Formula; Symmetry; Method; Result; lab value
monoclinic Na2Dy3O(BO3)3; #8; r2SCAN, of the electrons alone, at long wavelengths; "refractive index n 1.752; Δn 0.063"; -
rhombohedral AlSbO3; #148; r2SCAN+rVV10; formation energy from the elements -2.41 eV/atom; -
Li2TcCl6; P-31m; r2SCANh; theoretical energy gap 2.62 eV; -
B20 rhodium monosilicide; #198; r2SCAN; "calculated density 8.48 g/cm³; signed distance to the hull of all other phases (positive above) 39 meV atom⁻¹; E_coh 5.86 eV/atom; Fermi-level density of states 0.12 per eV per atom"; density 8.5 g/cm³ (B20, X-ray density)